Crystal	System	Method	Remark	Result
gas-phase reaction GaH2(CF3) → GaH2 + CF3	-	CCSD(T)//PBE0-D3(BJ)	not checked against measurements	ΔH_diss(298 K) of the bond 312.2 kJ mol⁻¹
gas-phase reaction RhCp(CO)(PMe3) → RhCp(PMe3) + CO	-	ωB97M-V//PBE0-D3(BJ)	not checked against measurements; unsure, as CCSD(T) disagrees; a ground state's spin is unsure	ΔH_diss(298 K) of the bond 231.3 kJ mol⁻¹; ΔGr at 298 K and 1 bar 180 kJ mol⁻¹; ΔGr at 500 K and 1 bar 145 kJ mol⁻¹; ΔGr at 700 K and 1 bar 110 kJ mol⁻¹
gas-phase reaction AlH2(OSiMe3) → AlH2 + OSiMe3	-	PBE0-D3(BJ)	not checked against measurements	ΔH_diss(298 K) of the bond 535.5 kJ mol⁻¹; entropy of reaction at 298 K and 1 bar 146 J/(mol K)
gas-phase reaction HfCl(NH2)3 → HfCl(NH2)2 + NH2	-	ωB97M-V//PBE0-D3(BJ)	not checked against measurements	ΔH_diss(298 K) of the bond 447.3 kJ mol⁻¹; ΔGr at 298 K and 1 bar 398 kJ mol⁻¹; ΔGr at 500 K and 1 bar 365 kJ mol⁻¹; ΔGr at 700 K and 1 bar 334 kJ mol⁻¹
gas-phase reaction HfF2Cl2 → HfFCl2 + F	-	ωB97M(2)//PBE0-D3(BJ)	not checked against measurements	ΔH_diss(298 K) of the bond 657.3 kJ mol⁻¹
gas-phase reaction Nb(NEt2)5 → Nb(NEt2)4 + NEt2	-	PBE0-D3(BJ)	not checked against measurements	ΔH_diss(298 K) of the bond 175.2 kJ mol⁻¹; entropy of reaction at 298 K and 1 bar 259 J/(mol K)
gas-phase reaction TiCl2(NH2)2 → TiCl2(NH2) + NH2	-	ωB97M-V//PBE0-D3(BJ)	not checked against measurements	ΔH_diss(298 K) of the bond 320.4 kJ mol⁻¹; ΔGr at 298 K and 1 bar 273 kJ mol⁻¹; ΔGr at 500 K and 1 bar 241 kJ mol⁻¹; ΔGr at 700 K and 1 bar 211 kJ mol⁻¹
gas-phase reaction SnMe(OH)3 → SnMe(OH)2 + OH	-	r2SCAN-D4//PBE0-D3(BJ)	not checked against measurements	ΔH_diss(298 K) of the bond 367.1 kJ mol⁻¹
gas-phase reaction CoCp(CO)(PH3) → CoCp(CO) + PH3	-	CCSD(T)//PBE0-D3(BJ)	a large T1 diagnostic	ΔH_diss(298 K) of the bond 134.6 kJ mol⁻¹
the gas-phase reaction TaCl2(NMe2)3 → TaCl(NMe2)3 + Cl	-	PBE0-D3(BJ)	-	ΔH_diss(298 K) of the bond 400.0 kJ mol⁻¹; entropy of reaction at 298 K and 1 bar 148 J/(mol K)
the gas-phase reaction GaH2(OMe) → GaH2 + OMe	-	ωB97M(2)//PBE0-D3(BJ)	not checked against measurements	ΔH_diss(298 K) of the bond 398.5 kJ mol⁻¹
gas-phase reaction BiMe2(OMe) → BiMe2 + OMe	-	r2SCAN-D4//PBE0-D3(BJ)	not checked against measurements	ΔH_diss(298 K) of the bond 233.2 kJ mol⁻¹
gas-phase reaction SnH3Br → SnH2Br + H	-	CCSD(T)//PBE0-D3(BJ)	-	ΔH_diss(298 K) of the bond 311.9 kJ mol⁻¹
the gas-phase reaction AlCl2(acac) → AlCl2 + acac	acac: acetylacetonato	r2SCAN-D4//PBE0-D3(BJ)	not checked against measurements	ΔH_diss(298 K) of the bond 572.5 kJ mol⁻¹
the gas-phase reaction AlMe2(iPr-amd) → AlMe2 + iPr-amd	iPr-amd: N,N'-diisopropylacetamidinato	ωB97M(2)//PBE0-D3(BJ)	not checked against measurements	ΔH_diss(298 K) of the bond 514.2 kJ mol⁻¹
gas-phase reaction HfCl3Br → HfCl3 + Br	-	CCSD(T)//PBE0-D3(BJ)	not checked against measurements	ΔH_diss(298 K) of the bond 436.8 kJ mol⁻¹
the gas-phase reaction PH2Cl → PH2 + Cl	-	ωB97M(2)//PBE0-D3(BJ)	-	ΔH_diss(298 K) of the bond 326.3 kJ mol⁻¹
gas-phase reaction AuMe3(C2H4) → AuMe3 + C2H4	-	ωB97M-V//PBE0-D3(BJ)	this method missed its lab check	ΔH_diss(298 K) of the bond 79.9 kJ mol⁻¹; ΔGr at 298 K and 1 bar 26 kJ mol⁻¹; ΔGr at 500 K and 1 bar -10 kJ mol⁻¹; ΔGr at 700 K and 1 bar -45 kJ mol⁻¹
gas-phase reaction TeEt2 → TeEt + Et	-	PBE0-D3(BJ)	-	ΔH_diss(298 K) of the bond 209.5 kJ mol⁻¹; entropy of reaction at 298 K and 1 bar 188 J/(mol K)
the gas-phase reaction Co(acnac)3 → Co(acnac)2 + acnac	acnac: 4-methylamino-3-penten-2-onato	ωB97M(2)//PBE0-D3(BJ)	not checked against measurements; the functionals disagree widely; far from the other functionals; a ground state's spin is unsure	ΔH_diss(298 K) of the bond 271.3 kJ mol⁻¹
gas-phase reaction RhCp(CO)(PMe3) → RhCp(CO) + PMe3	-	PBE0-D3(BJ)	not checked against measurements; a ground state's spin is unsure	ΔH_diss(298 K) of the bond 255.7 kJ mol⁻¹; entropy of reaction at 298 K and 1 bar 176 J/(mol K)
gas-phase reaction TeH(nPr) → TeH + nPr	-	r2SCAN-D4//PBE0-D3(BJ)	spin-orbit coupling is treated only roughly	ΔH_diss(298 K) of the bond 194.5 kJ mol⁻¹
gas-phase reaction HfEt(NMe2)3 → HfEt(NMe2)2 + NMe2	-	ωB97M(2)//PBE0-D3(BJ)	not checked against measurements	ΔH_diss(298 K) of the bond 413.7 kJ mol⁻¹
the gas-phase reaction MoCl3 → MoCl2 + Cl	-	CCSD(T)//PBE0-D3(BJ)	-	ΔH_diss(298 K) of the bond 378.0 kJ mol⁻¹